Calculated properties

| compound | system | functional | remark | reaction energy with the products still adsorbed, referenced to the separated reactants [eV] | overall reaction energy, separated reactants to separated products [eV] |
|---|---|---|---|---|---|
| a-HfO₂ (6.7 OH/nm²) | reaction O-H* + LaCp3 → O-La(C5H5)2* + CpH (LaCp3 = tris(cyclopentadienyl)lanthanum) at a full inhibitor layer of aniline (bound by aniline + OH* → C6H6N* + H2O; 4.2 per nm²), less one molecule per cell,, slab cell with a surface area of 1.19 nm² | r2SCAN+rVV10 | not checked against measurements; a surface atom is drawn up, over an unknown barrier; one patch of a glass that a learned potential made | 0.60 | 0.42 |